Task: estimate the revTPSS result for a neutral vanadium vacancy (Vac_V) in Cu₃VS₄ (I-42m, no. 121) (32-atom simulation cell) (remark: doubtful: the moment doesn't fit the electron count, so bands are partly filled on this k-mesh).
Answer: net spin magnetization integrated over the cell 0.565 μ_B and highest spin moment of any atom 0.029 μ_B

Q: What does r2SCAN meta-GGA give for Ca substituting for Mg in MgV2O4 (I41/amd) (1 in 4) (remark: not the ground state)?
A: The density of states within about 0.4 eV of the Fermi energy is 0.401 states/eV per atom, the spin polarisation of the electronic states near the Fermi level is 99.92 %, the net spin magnetization integrated over the cell is 16 μ_B and the highest spin moment of any atom is 1.672 μ_B.

Q: What does DFT (PBEsol) give for a neutral zirconium vacancy (V_Zr) in Zr₂RuGa₈ (P4/mmm, no. 123) (44-atom simulation cell)?
A: The density of states within about 0.4 eV of the Fermi energy is 0.364 states/eV per atom.

Task: estimate the BEEF-vdW result for a slab cut parallel to the (10-10) plane of Mg₂Eu (≈11 Å thick, Eu → Ca substitution at the outermost Eu sites).
Answer: workfunction 3.22 eV

Task: estimate the vdW-DF-cx result for a 2D slab of SiSTe (P2₁/c, no. 14) (1 monolayer).
Answer: VBM depth below vacuum 5.46 eV

Task: estimate the DFT (PBEsol) result for the (10-10) surface of MgLaCu2 (P63/mmc) (11.9 Å film).
Answer: workfunction 2.98 eV

Q: What does r2SCAN meta-GGA give for BaScZn₂ (P4/mmm, no. 123)?
A: The V/N is 24.6 Å^3/atom.

Task: estimate the MS1 result for an oxygen atom occupying a nitrogen lattice site (O_N) (next to 1 Nb, 3 Ta and 2 V) in Ta₂NbVN₄ (Pmm2, no. 25) (site fraction 1/16).
Answer: density of states within about 0.4 eV of the Fermi energy 0.127 states/eV per atom

Task: estimate the TM result for CsRbPdSe₂ (Imm2, no. 44).
Answer: calculated min. direct gap 1.470 eV

Q: What does AM05 give for Co₂NiAl (P4/mmm, no. 123)?
A: The density of states within about 0.4 eV of the Fermi energy is 1.240 states/eV per atom, the spin polarisation of the electronic states near the Fermi level is -58.20 % and the highest spin moment of any atom is 1.226 μ_B.

Task: estimate the DFT (PBEsol) result for the SrPdNiSb₂ (100) surface (P4/nmm, no. 129) (4.5 Å slab).
Answer: surface formation energy 0.75 J/m^2

Task: estimate the r2SCAN meta-GGA result for a mercury atom occupying a gallium lattice site (Hg_Ga) (site 2 of 3) in ordered Ga₀.₇₅Al₀.₂₅P₀.₅Sb₀.₅ (Pmm2, no. 25) (with 8.33% mercury).
Answer: length of lattice vector a 4.056 Å, b lattice parameter 4.118 Å, unit-cell parameter c 11.80 Å, average distance from the dopant site to its 4 nearest neighbors 2.635 Å and per-atom volume change ΔV/V0 0.991 %

Task: estimate the DFT (PBEsol) result for a neutral magnesium vacancy (V_Mg) in MgZr₃ (Pmmn, no. 59) (32-atom host supercell, Mg-rich regime).
Answer: formation energy 2.47 eV

Q: What does DFT-LDA give for a 2D slab of ordered ScOCl₀.₅Br₀.₅ (Pmm2, no. 25) (2 layers thick)?
A: The calculated bandgap energy is 3.01 eV.

Q: What does mBEEF give for a neutral Li interstitial in Na2NiH4 (I4/mmm) (35-atom cell, from the pure elements) (remark: doubtful: it includes the strain energy of another functional's geometry)?
A: The formation energy is 1.37 eV.

Q: What does r²SCAN+D3(BJ) give for a 2D slab of Hf₃S₂Se₂Te₂ (C2, no. 5) (1 monolayer)?
A: The electron effective mass m* is 0.37 m₀.